orthorhombic Cr1 S3 Th1 in Pnma, (100) surface plane, 3.5 Å film by r2SCAN (remark: not the ground state) -> surface energy 0.61 J/m2
hexagonal barium oxide (BaO) in P6₃/mmc, (101̄0) surface plane, 15.6 Å film by HSEsol -> computed band gap 2.68 eV [experiment: bulk BaO (phase not stated): band gap 3.98 eV (2 K, direct, at X)]
theta-Al2Cu in I4/mcm, V substituting for Cu, 12.5% V by HSE06 -> density of states within about 0.4 eV of the Fermi level 0.338 states/eV per atom
hexagonal Ba1 In1 Pt2 in P6₃/mmc, (101̄0) surface plane, 4.0 Å film by r2SCAN -> work function 2.46 eV
cubic As4 Pa3 in I4̄3d, Sn replacing As, 1 in 16 by HSE06 (remark: doubtful: it includes the strain energy of another functional's geometry) -> substitution energy 2.04 eV
Mg3BN3 in P63/mmc, Mo substituting for Mg (4-fold site), 1 in 24 by LDA -> net spin moment of the cell 2 μB, largest spin moment on one atom 1.350 μB
tetragonal Nb1 Ni1 Si1 in P4/nmm by PBEsol+DMFT -> largest lasting moment of a d shell in the paramagnet 0.100 μB, largest instantaneous moment of a d shell 1.721 μB, mass enhancement of the quasiparticles 1.235
trigonal Pd1 Pt2 Sn6 in P3̄m1, (101̄0) surface plane, 3.9 Å film by HSE06 -> computed band gap 0.00 eV